Computed values

We ran DFT (PBEsol) on CoSi4 (P3121) and found that its N(E) within ~0.4 eV of E_F is 0.239 states/eV per atom.
When Sb2ScBiSe3Te3 (Pm) is calculated with DFT-LDA, the calculated energy band gap is 0.60 eV.
When Ta substituting for Hf (site 3 of 3) in Hf5Ti2C7 (P-1) (1 of 10 replaced) is calculated with r2SCAN meta-GGA, the N(E) within ~0.4 eV of E_F is 0.144 states/eV per atom.
We ran PET-MAD-S 1.6 (machine-learned potential) on a neutral Hf-on-Ti antisite (site 1 of 3) in HfTi3Pd2 (P4mm) (24-atom cell, from the pure elements) and found that its formation energy E_f is 0.10 eV.
When Bi2S2Se (R-3m) is calculated with MACE-MPA-0+D3(BJ) (machine-learned potential), the C44 is 15.48 GPa and the Poisson's ratio ν_H in the Hill approximation is 0.272.
When Cd2HgTe3 (Cm) is calculated with HSE06 hybrid DFT, the calculated widest gap in the density of states around E_F is 1.021 eV and the calculated electronic gap between occupied and empty levels is 1.021 eV.
When W substituting for Ti in TiMnCu4Ga2 (P4/mmm) (1 in 4) is calculated with BEEF-vdW, the N(E) within ~0.4 eV of E_F is 0.391 states/eV per atom, the degree of spin polarisation around E_F is 2.57 %, the net μ_spin per cell is 15.98 μ_B and the highest spin magnetic moment among all atomic sites is 3.553 μ_B.
When O substituting for N (next to 3 V and 3 W) in CrV2WN4 (P-6m2) (1 of 16 replaced) is calculated with vdW-DF-cx, the N(E) within ~0.4 eV of E_F is 0.556 states/eV per atom.
When neutral interstitial Ga in La2Au4Ga3Sb (P-4m2) (30-atom cell, chemical potentials of the pure elements) is calculated with HSE06 hybrid DFT (remark: doubtful: it includes the strain energy of another functional's geometry), the formation energy E_f is 1.73 eV.
When a neutral vacant As site (site 3 of 4) in In5AlAs6 (R3) (supercell of 48 atoms) is calculated with HSE06 hybrid DFT, the calculated widest gap in the density of states around E_F is 1.228 eV and the calculated electronic gap between occupied and empty levels is 0.000 eV.
When a neutral vacant Al site (next to 3 As and 1 Sb) in Al6As5Sb (C222) (24-atom cell, chemical potentials of the pure elements) is calculated with r2SCAN meta-GGA, the formation energy E_f is 3.84 eV.
We ran r2SCAN+rVV10 on Pb substituting for Al (site 1 of 2) in GaAl4N2P3 (I-4m2) (1 in 20) and found that its net μ_spin per cell is 0.926 μ_B and its highest spin magnetic moment among all atomic sites is 0.154 μ_B.
When Sc2As (P4/nmm) is calculated with MS-B86bl, the R(589 nm) is 38.66 %, the refractive index n (λ = 589 nm) is 2.912, the extinction coefficient k at 589 nm is 1.920, the refractive index n (λ = 193 nm) is 1.529 and the extinction coefficient k at 193 nm is 2.127.
When C substituting for N (site 7 of 7) in In3GaAl3N7 (Cm) (1 in 21) is calculated with HSE06 hybrid DFT, the calculated widest gap in the density of states around E_F is 1.196 eV, the calculated electronic gap between occupied and empty levels is 1.196 eV, the net μ_spin per cell is 1 μ_B and the highest spin magnetic moment among all atomic sites is 0.406 μ_B.
We ran PET-MAD-S 1.6 (machine-learned potential) on In4GeS3 (I4/mmm) (remark: without LO-TO splitting) and found that its highest phonon wavenumber at q = 0 (without LO–TO splitting) is 204 1/cm.
We ran r2SCAN meta-GGA on EuHBr (P4/nmm) and found that its net magnetic moment μ is 2.33 μ_B/atom.